DFT results

- CrRh (110) [P4/mmm], thickness t = 9.2 Å: v2-sregTM workfunction 4.60 eV
- Y$_6$AsSe$_5$ (010) [C2/m], thickness t = 12.1 Å: r2SCAN meta-GGA workfunction 2.64 eV
- Ta$_4$FePt (101) [P4/mcc], thickness t = 5.9 Å: HSE06 hybrid DFT workfunction 4.26 eV
- CrIr2Rh [Ama2], (010) surface, 9.3 Å film: r2SCAN meta-GGA workfunction 5.11 eV
- Sc$_4$Au$_2$CuGa (11$\bar{2}$0) [R$\bar{3}$m], thickness t = 11.7 Å: r²SCAN+SOC workfunction 3.81 eV
- Sr$_2$RhGa$_6$, (10$\bar{1}$0) surface slab, film thickness ~10 Å, plane indexed on the ordered lattice, Sn replacing the outermost Ga atoms: vdW-DF-cx workfunction 2.70 eV
- La$_3$Co$_2$Ge$_4$ (010) [C2/m], thickness t = 4.2 Å: HISS workfunction 2.93 eV
- Ag8Sn3 [C2/m], (100) surface, 4.5 Å film: DFT (PBEsol) workfunction 4.33 eV
- Zr6C5 [C2/m], (110) surface, 9.5 Å film: HSE06 hybrid DFT workfunction 2.47 eV
- CaZnIn$_4$ (110) [Cmcm], thickness t = 4.3 Å: HSE06 hybrid DFT workfunction 3.96 eV
- In$_3$AlP$_4$ (11$\bar{2}$0) [R$\bar{3}$m], thickness t = 5.7 Å: HSE06 hybrid DFT workfunction 4.85 eV
- AgCuZn$_2$ (11$\bar{2}$0) [R$\bar{3}$m], thickness t = 6.9 Å: vdW-DF-C09 workfunction 4.06 eV
- Y$_2$NiGe, (010) surface slab, with a thickness of about 8 Å, orientation given in the ordered crystal's own axes: DFT (PBEsol) workfunction 3.33 eV
- PtNi$_2$Si$_4$ (11$\bar{2}$0) [R$\bar{3}$m], thickness t = 7.3 Å: HSE06 hybrid DFT workfunction 4.99 eV
- ZrPo (10$\bar{1}$0) [P6$_3$/mmc], thickness t = 13.0 Å: BLYP workfunction 3.17 eV
- TaRh$_2$ (101) [I4$_1$/amd], thickness t = 7.6 Å: r2SCAN meta-GGA workfunction 4.35 eV
- Mg$_6$CuZn (100) [I4/mmm], thickness t = 6.6 Å: DFT (PBEsol) workfunction 3.77 eV
- Fe$_3$RhCo$_2$ (110) [P4/mmm], thickness t = 8.1 Å: r2SCAN meta-GGA workfunction 4.87 eV
- Ca$_2$PtAu (110) [P4/mmm], thickness t = 7.4 Å: r²SCAN+SOC workfunction 3.13 eV
- Au3Sn2Ge2 [C2/m], (001) surface, 18.7 Å film: HSE06 hybrid DFT workfunction 4.47 eV
- CrB-type ScGa (100), thickness t = 11.9 Å: DFT (PBEsol) workfunction 3.61 eV
- YPt$_2$Pd$_3$ (0001) [R$\bar{3}$m], thickness t = 7.0 Å: DFT (PBEsol) workfunction 4.29 eV
- Au$_3$Ag (100) [I4/mmm], thickness t = 8.1 Å: HSE06 hybrid DFT workfunction 4.67 eV
- CuNi$_3$Sn$_2$Sb (010) [Cm], thickness t = 8.0 Å: HSE06 hybrid DFT workfunction 4.57 eV